Simulation summary

Q: What does M06-SX give for Ga3Al3Te2SeS3 (P31m) (remark: doubtful: it includes the strain energy of another functional's geometry)?
A: The energy relative to the composition-weighted average of GaAlTeS and GaAlSeS in their P3m1 forms is -1.432 meV atom⁻¹.